{"formula": "HgThF6", "sg": "P21/m, #11", "xc": "r2SCAN", "calculated least direct gap [eV]": 4.09}
{"formula": "Sr3Mn2O7", "sg": "I4/mmm, #139", "xc": "PBE", "formation energy [eV per atom]": -2.38}
{"formula": "Li2Si2O5 (LS2)", "sg": "Aem2, #39", "xc": "r2SCAN", "density [g/cm³]": 2.40, "energy above competing phases [meV/atom]": -2, "cohesive energy [eV/atom]": 5.80, "experiment": "Li2Si2O5 (phase not stated): density = 2.45 g/cm³ (single crystal)"}
{"formula": "K2NaN", "sg": "Fm-3m", "xc": "r2SCAN", "density [g/cm³]": 2.24, "energy above competing phases [meV/atom]": 758}
{"formula": "Tl2Hg2CdSe4", "sg": "C2/m, #12", "xc": "HSE06", "calculated band gap [eV]": 0.49}
{"formula": "Be2C (diberyllium carbide)", "sg": "Fm-3m, #225", "xc": "r2SCAN", "density [g/cm³]": 2.47, "cohesive energy [eV/atom]": 5.36, "experiment": "density = 2.44 g/cm³ (X-ray), cohesive energy = 5.12 eV per atom (cubic, atomization energy from thermochemical data at 298 K)"}
{"formula": "NaLiFe2F6", "sg": "Pc", "xc": "r2SCAN", "density [g/cm³]": 3.66, "energy above competing phases [meV/atom]": 58, "cohesive energy [eV/atom]": 4.35}
{"formula": "YMnGe", "sg": "P4/nmm", "xc": "r2SCAN", "formation energy [eV per atom]": -0.72}
{"formula": "Y2CuO4", "sg": "I4/mmm", "xc": "r²SCAN+rVV10", "largest atomic moment [μB]": 0.49, "magnetisation [T]": 0.00, "lead of parallel spins over the best other order [meV per magnetic atom]": -94}
{"formula": "As2TeSe2", "sg": "P21/c, #14", "xc": "r²SCAN+rVV10", "density [g/cm³]": 5.23, "energy above competing phases [meV/atom]": -2, "cohesive energy [eV/atom]": 2.90}
{"formula": "Sr4FeOSe4", "sg": "R-3m, #166", "xc": "r2SCAN", "formation energy [eV per atom]": -2.09}
{"formula": "UO2(O2)·4H2O", "sg": "C2/c, #15", "xc": "r²SCAN+rVV10", "formation energy [eV per atom]": -1.50, "experiment": "formation enthalpy = -2394.8 kJ/mol for UO4(H2O)4, or -1.46 eV/atom (single crystal, 298.15 K)"}
{"formula": "NbMo2Si6", "sg": "I4/mmm", "case": "no spin", "xc": "r2SCAN", "bulk modulus [GPa]": 205}
{"formula": "TlAcSe2", "sg": "Amm2, #38", "xc": "HSEsol", "calculated band gap [eV]": 0.57}
{"formula": "YZnInS4", "sg": "Imma, #74", "xc": "r²SCAN+rVV10", "volume [Å³ per atom]": 22.6}
{"formula": "Ge2H3ICl2", "sg": "P1", "xc": "rev-vdW-DF2", "formation energy [eV per atom]": -0.31}
{"formula": "LiBaNbO4", "sg": "I-4, #82", "xc": "r2SCAN", "density [g/cm³]": 4.32, "energy above competing phases [meV/atom]": 79, "cohesive energy [eV/atom]": 5.98}
{"formula": "CaSiB2O6", "sg": "P1, #1", "xc": "r2SCAN", "net magnetic moment [μB per atom]": 0.00}
{"formula": "MgBe2BP2O8(PO4)", "sg": "P1, #1", "xc": "HSE06", "calculated least direct gap [eV]": 7.54, "density [g/cm³]": 2.69, "energy above competing phases [meV/atom]": 17}
{"formula": "WOsPt", "sg": "Pnma", "xc": "r2SCAN", "net magnetic moment [μB per atom]": 0.00}
{"formula": "LiPO2F2", "sg": "Cmcm", "xc": "r²SCAN+rVV10", "formation energy [eV per atom]": -2.71}
{"formula": "MgVMnH6", "sg": "P4/nmm", "xc": "r2SCAN", "largest atomic moment [μB]": 1.86, "magnetisation [T]": 0.38, "size of the spin polarisation at Fermi level [%]": 100, "lead of parallel spins over the best other order [meV per magnetic atom]": 13}
{"formula": "Li7Sn3", "sg": "P21/m", "xc": "PBE", "density [g/cm³]": 3.66, "energy above competing phases [meV/atom]": 1, "cohesive energy [eV/atom]": 2.48, "states at Fermi level [per eV per atom]": 0.17, "experiment": "density = 3.67 g/cm³ (monoclinic, from lattice constants)"}
{"formula": "CsPbBiBr6", "sg": "P21/m, #11", "xc": "r²SCAN+rVV10", "formation energy [eV per atom]": -1.16}